Calculated properties

Calculations on Sn2Pb2STe3 (space group #99) with DFT-r2SCAN (remark: doubtful) yield an imaginary refractive index (589 nm) of 3.554. With DFT-PBEsol, we obtain for Cd3MgSe2Te2 (space group #35) (remark: doubtful) an imaginary refractive index (589 nm) of 0.214. Calculations on Cu5NiPt4 (space group #123) (+2% biaxial strain in the (001) plane) with DFT-r2SCAN (remark: doubtful) yield an imaginary refractive index (589 nm) of 3.568. Calculations on ZnHg2SeTe2 (space group #156) (at 6 GPa) with PBEsol+D3(BJ) (remark: doubtful) yield an imaginary refractive index (589 nm) of 1.068.